{"formula": "Ge(100)-(2×1), with one H on each dimer atom", "case": "reaction Ge-H* + SiCl4 → Ge-SiCl3* + HCl (ligand exchange on a hydrogen-ended surface), 1.28 nm² cell", "xc": "r2SCAN+rVV10", "length of the new Si-Ge bond in the product [Å]": 2.37}
{"formula": "freestanding (001)-oriented tetragonal HfO2 (P42/nmc) thin film with a thickness of 6 cation layers", "case": "hkl in the 3.6 × 3.6 × 5.2 Å cell setting, 2×1 surface supercell, pristine surfaces", "xc": "r2SCAN on r2SCAN+rVV10 geometries", "remark": "not checked against measurements; it may have no barrier to the lower form; only metastable", "surface energy (mean of both faces) [J/m²]": 1.5, "energy relative to the bulk monoclinic (P21/c) phase [meV per cation]": 539.3, "magnitude of the difference between its faces' vacuum levels [eV]": 0.00}
{"formula": "wurtzite GaN doped with 58.3% Sc on the cation sites", "case": "σ = 0, monodomain, single SQS configuration, Sc28Ga20N48", "xc": "DFT-HSE06", "remark": "the same calculation in r2SCAN+rVV10 missed its lab check; uncertain, as one strain is very soft", "piezoelectric constant d33 [pm/V]": 152.1, "piezoelectric constant d31 [pm/V]": -49.5, "piezoelectric constant d15 [pm/V]": -1.2}
{"formula": "a-Ga-Zn-O (cation ratio Ga:Zn = 5:1)", "case": "Ga atom (neighbours O at 1.85, 1.87, 1.87 and 1.91 Å; H at 2.02 Å; nearest metal Ga at 3.07 Å; 2.02 Å from the defect) at interstitial H (charge 0; as H on metal; nearest metals Ga at 2.0 Å, Ga at 2.4 Å, Ga at 2.9 Å, Ga at 3.0 Å and Ga at 3.0 Å)", "xc": "HSE06 on r2SCAN geometries", "remark": "a learned potential made the glass; this method's Ga and In couplings were 30 to 70% too small in two measured radicals; the isotropic part lacks core polarization; this form is never the stable one in HSE06", "isotropic ⁶⁹Ga hyperfine coupling [MHz]": -64.5, "principal ⁶⁹Ga hyperfine value (smallest in size) [MHz]": -38.1, "principal ⁶⁹Ga hyperfine value (middle in size) [MHz]": -76.4, "principal ⁶⁹Ga hyperfine value (largest in size) [MHz]": -78.9}
{"formula": "rock salt Al0.75Sc0.25N with Be on 12.5% of the cation sites and compensating vacancies on 4.17% of the N sites", "case": "stress-free, one quasi-random Al30Sc12Be6N46 cell", "xc": "HSE06 on r2SCAN+rVV10 geometries", "remark": "the same calculation in r2SCAN+rVV10 missed its lab check", "energy relative to the wurtzite phase [meV per formula unit]": 129.6}
{"formula": "the reaction SiF* + H* → HF* + Si* on Mo(110)", "xc": "optB88-vdW//rev-vdW-DF2", "remark": "the same calculation in rev-vdW-DF2 missed its lab check", "activation barrier from the separately adsorbed reactants [eV]": 2.60}
{"formula": "hexagonal La2O3", "sg": "P-3m1", "case": "vacancy of O next to a vacancy of O, charge +1, spin 1/2, on the O site with 6 La at a mean 2.73 Å and the O site with 4 La at a mean 2.39 Å, about Cs symmetry, nucleus: O with 6 La at 2.59 to 2.82 Å, 2.59 Å from the atom with the most spin", "xc": "DFT-HSE06", "principal ¹⁷O hyperfine value (smallest in size) [MHz]": -4.70, "principal ¹⁷O hyperfine value (middle in size) [MHz]": -4.71, "principal ¹⁷O hyperfine value (largest in size) [MHz]": -7.70, "core-polarization part of the isotropic ¹⁷O hyperfine coupling [MHz]": 0.71}
{"formula": "Ru(dmbd)(CO)3 adsorbed on Ru(0001) precovered with 7.5 NH per nm²", "case": "1.59 nm² cell, dmbd: 2,3-dimethylbutadiene", "xc": "r2SCAN+rVV10//rev-vdW-DF2", "remark": "the same calculation in rev-vdW-DF2 missed its lab check on clean surfaces; a ligand is bound by another atom than usual; an adsorbed state may be short-lived", "change in adsorption energy from the clean surface (positive if weaker) [eV]": 0.74}
{"formula": "α-AlF3(01-12) at its sixfold-coordinated site", "case": "ligand transfer F* + SiCl4 → Cl* + SiFCl3, which hands Cl to a top Al atom (originally bonded to 6 F; already with 2 Cl in place of as many F), A = 1.92 nm² per surface cell", "xc": "HSE06-D3(BJ)//r2SCAN+rVV10", "remark": "not checked against measurements", "adsorption energy before reaction (negative if bound) [eV]": -0.65}
{"formula": "vacuum-separated HfO2 (001) slab containing 6 cation planes and constructed from the non-centrosymmetric orthorhombic structure (space group Pca2_1)", "case": "P ∥ c, 1×2 supercell of area 52 Å², 2 OH⁻/H⁺ adsorbate pairs on the +/− polar faces, 2 Sm on Hf sites plus 1 V_O, dopants in the first cation layer at the + face", "xc": "r2SCAN on r2SCAN+rVV10 geometries", "remark": "not checked against measurements; includes a lasting rearrangement of the host; sensitive to the arrangement of H", "change on doping in the vacuum-level step (polarization's positive face minus polarization's negative face) [eV]": -0.31}
{"formula": "elementary step CH2NH* → CHNH* + H* at the Hf/N-terminated (100) surface of HfN", "xc": "harmonic transition-state theory on RPBE//rev-vdW-DF2", "remark": "the program warned about an electronic state", "log10 of the forward rate constant in s⁻¹ (200 °C)": 5.4, "log10 of the forward rate constant in s⁻¹ (300 °C)": 6.7, "log10 of the forward rate constant in s⁻¹ (400 °C)": 7.6, "log10 of the backward rate constant in s⁻¹ (300 °C, per site at unit coverages)": 7.2, "log10 of the reaction probability per collision from the gas (300 °C)": 0.0}
{"formula": "dicobalt hexacarbonyl tert-butylacetylene adsorbed on 4H-SiC(0001), with one H on each top Si atom", "case": "undissociated, 0.64 molecules/nm²", "xc": "rev-vdW-DF2//r2SCAN+rVV10", "remark": "not checked against measurements", "adsorption energy (negative if bound) [eV]": -0.58}
{"formula": "bare Mo(110) versus amorphous SiO2 with 4.1 OH per nm²", "case": "initial uptake of tetrakis(dimethylamido)zirconium with no inhibitor, precursor at 10 Pa", "xc": "transition-state theory on rev-vdW-DF2//r2SCAN+rVV10 (no better than guessing on published processes)", "remark": "this method missed its lab check on sticking probabilities; first steps on ideal surfaces, not a film's selectivity; one patch of a glass that a learned potential made; the slab has a lower form; this approach missed its lab check on selectivity; uptake on Mo(110) may be too high; uptake on SiO2 may be too high", "log10 of the uptake rate on Mo(110) over that on SiO2 (150 °C)": 0.0, "log10 of the uptake rate on Mo(110) over that on SiO2 (250 °C)": 0.0, "log10 of the uptake rate on Mo(110) over that on SiO2 (350 °C)": 0.0}
{"formula": "diamond cubic silicon", "sg": "Fd-3m, cubic", "case": "defect pair of tin at a substitutional site and copper in an interstitial position (Sn_Si–Cu_i), charge +1, atom: Si with 3 Si at 2.34 to 2.37 Å, 1 Cu at 2.47 Å and 1 Sn at 2.59 Å, 2.5 Å from the defect", "xc": "HSE06 ΔSCF on r2SCAN geometries", "remark": "such values missed their lab check; one k-point can split like atoms by about 0.3 eV; the frozen core may make Si's shifts 10 to 20% too large", "core-level Si 2p binding-energy shift (relative to the perfect crystal) [eV]": 0.37}
{"formula": "intermediate in the aqueous cleavage of the Si-O bond of Si(CH2Cl)(OH)2-OSiH3 (a cluster model of a low-k film or a silane's monolayer) by H3PO4", "case": "3 further explicit waters, etchant at 1 mol/L, associative path; at this point: adduct", "xc": "B3LYP-D4/C-PCM", "Si-O distance (bond to the leaving group) [Å]": 1.658}
{"formula": "amorphous In-Ga-Zn oxide (In:Ga:Zn = 1:3:6)", "case": "O atom (bonded to 2 Ga and 2 Zn; 2.78 Å from the defect) at interstitial H (charge -1; as a hydroxyl; nearest metals Zn at 2.5 Å, Zn at 2.6 Å, Zn at 2.7 Å, Ga at 2.8 Å and Ga at 2.8 Å)", "xc": "DFT-r2SCAN", "remark": "such values missed their lab check; a learned potential made the glass; metals trap two of the electrons, and in HSE06 such forms are almost never as stable as charge +1", "quadrupole coupling C_Q of ¹⁷O [MHz]": -2.97, "field-gradient asymmetry η": 0.84}
{"formula": "reaction CHF2CN(g) + e⁻ → CF2CN⁻(g) + H(g)", "case": "parent molecule: difluoroacetonitrile", "xc": "ωB97M-V//ωB97X-D3(BJ)", "remark": "not checked against measurements", "thermochemical threshold energy at 0 K [eV]": 2.08}
{"formula": "EtCOOH adsorbed on hydroxylated anatase TiO2(001), with 4.7 terminal OH per nm²", "case": "undissociated, 0.78 molecules/nm²", "xc": "r2SCAN+rVV10", "remark": "not checked against measurements; the real surface's reconstruction is left out", "adsorption energy (negative if bound) [eV]": -0.94}
{"formula": "Σ37 (43-70) twin boundary in WC-type TaN", "xc": "DFT-r2SCAN", "shortest N-N distance [Å]": 2.53, "shortest N-Ta distance [Å]": 2.04, "shortest Ta-Ta distance [Å]": 2.76}
{"formula": "aqueous oxidation of the Ge-H bond of GeH(GeH3)2-H (a cluster model of germanium) by H2O2 with HCl", "case": "1 mol dm⁻³ preassociated etchant, 3 further water molecules treated explicitly, oxidation in one elementary step", "xc": "ωB97M-V/SMD//B3LYP-D4", "remark": "this method missed its lab check", "electronic energy of the reactant complex relative to the separated reactants [kJ/mol]": -25.0, "electronic energy of the transition state relative to the separated reactants (Ge-O forms, H-O forms, Ge-H breaks and O-O breaks) [kJ/mol]": 83.1, "electronic energy of the product complex relative to the separated reactants [kJ/mol]": -412.6}
{"formula": "monoclinic Mo4O11", "xc": "r2SCAN+rVV10//rev-vdW-DF2", "remark": "not checked against measurements; has imaginary modes; its phonons are doubtful", "harmonic enthalpy of formation at 298 K (from solid Mo and O2 gas at 1 bar) [eV/atom]": -2.109}
{"formula": "SiH3OC(CH3)(CHC(CH3)(O))* → acac* + SiH3* on the Si-terminated NiSi2(111) surface", "case": "acac: acetylacetonate", "xc": "rev-vdW-DF2", "remark": "this method missed its lab check; a lower, chelated state may have been missed", "activation barrier from the adsorbed reactant [eV]": 0.90}
{"formula": "gas-phase ion-pair formation e⁻ + ZnF(acac) → Zn(acac)⁺ + F⁻ + e⁻", "case": "acac: acetylacetonato", "xc": "PBE0-D3(BJ)//ωB97X-D3(BJ)", "remark": "not checked against measurements", "thermochemical threshold energy at 0 K [eV]": 8.77}
{"formula": "MgF2", "sg": "P42/mnm", "case": "cleavage on the (110) plane, rutile-type structure", "xc": "DFT-r2SCAN", "remark": "this method missed its lab check; leaves out plastic flow and lattice trapping", "Griffith mode-I fracture toughness (lowest over the crack front's directions) [MPa m^0.5]": 0.464, "Griffith mode-I fracture toughness (highest over the crack front's directions) [MPa m^0.5]": 0.543}
{"formula": "amorphous In-Ga-Zn-O (In:Ga:Zn = 1:1:4)", "case": "O atom (bonded to 3 In and 1 Zn; 3.82 Å from the defect) at interstitial H (charge +1; as a hydroxyl; nearest metals Zn at 2.5 Å, Zn at 2.5 Å, In at 2.6 Å, Zn at 2.7 Å and In at 2.7 Å)", "xc": "DFT-r2SCAN", "remark": "not checked against measurements; a learned potential made the glass; includes a lasting rearrangement of the glass; without the cell's charged background, about 0.2 eV higher per unit of positive charge; with the core hole its sign may differ", "initial-state O 1s binding-energy shift (relative to its element's mean in the defect-free film) [eV]": -0.18, "initial-state O 1s binding-energy shift (relative to the same atom without the defect) [eV]": 0.10}
{"formula": "2H-tungsten diselenide", "sg": "P6_3/mmc, hexagonal", "case": "defect pair of a chlorine-for-selenium substitution and a chlorine-for-selenium substitution (Cl_Se–Cl_Se), 2H polytype, at the measured lattice, charge 0, atom: Cl with 3 W at 2.52 to 2.53 Å and 6 Se at 3.24 to 3.25 Å, part of the defect", "xc": "PBEsol ΔSCF on r2SCAN geometries", "remark": "such values missed their lab check, which had only other elements", "core-level Cl 2p binding-energy shift (relative to Cl on Se's site at charge +1) [eV]": -1.21}
{"formula": "a-AlN", "case": "one Kr atom, static structure, most stable location in one simulation box, center-to-nearest-atom distance in undisturbed glass: 1.98 Å, shortest contact: Kr···N 2.63 Å", "xc": "r2SCAN+rVV10", "remark": "a learned potential made the glass; bonds of the glass change", "harmonic wavenumber of the guest with the glass held still (highest mode) [cm-1]": 210, "harmonic wavenumber of the guest with the glass held still (2nd highest mode) [cm-1]": 170, "harmonic wavenumber of the guest with the glass held still (3rd highest mode) [cm-1]": 130}
{"formula": "beta-Si3N4", "sg": "P63/m", "case": "Hf on Si's site next to Si on N's site, charge +4, Cs symmetry", "xc": "DFT-r2SCAN", "remark": "further local modes may be missing", "bond length Si-N (the shortest at the defect) [Å]": 1.661, "net spin moment [μB]": 1}
{"formula": "oxygen interstitial defect in a-In-Zn-O, In/Zn = 1/2", "xc": "HISS", "remark": "a learned potential made the glass; not checked against measurements, and a related check on crystals missed", "standard deviation over sites of the transition level (0/-2) [eV]": 0.31, "standard deviation over sites of the transition level above valence band (0/-2) [eV]": 0.28}
{"formula": "amorphous Al2O3 film surface with an areal OH density of 7.2/nm²", "case": "reaction O-H* + benzaldehyde → O-(benzaldehyde·H)*, 1.11 nm² surface unit cell, gas-phase pressure of 10 Pa", "xc": "transition-state theory on rev-vdW-DF2//r2SCAN+rVV10", "remark": "this method missed its lab check on sticking probabilities; a higher saddle may lie on the way; no saddle was found; one patch of a glass that a learned potential made; other bonds change too; the path is probably at a poor site; the slab has a lower form", "log10 of the forward rate per site in s⁻¹, ignoring the reverse reaction (250 °C)": 3.7}
{"formula": "gaseous SiH2Cl", "case": "name: chlorosilyl radical", "xc": "PBE0-D3(BJ)//ωB97X-D3(BJ)", "remark": "this method's mean absolute error is over its lab check's limit", "adiabatic electron affinity [eV]": 1.75}
{"formula": "amorphous In-Ga-Zn oxide (In:Ga:Zn = 1:2:1)", "case": "O atom (bonded to 1 Ga and 3 Zn; 2.86 Å from the defect) at an O vacancy (charge +2; the missing O was bonded to 1 In, 1 Ga and 1 Zn; nearest metals Zn at 2.1 Å, Ga at 2.7 Å, In at 2.9 Å, Zn at 3.4 Å and Ga at 3.5 Å)", "xc": "HSE06 on r2SCAN geometries", "remark": "such values missed their lab check; a learned potential made the glass; includes a lasting rearrangement of the glass; the sign means little, as η is near 1", "quadrupole coupling C_Q of ¹⁷O [MHz]": 0.97}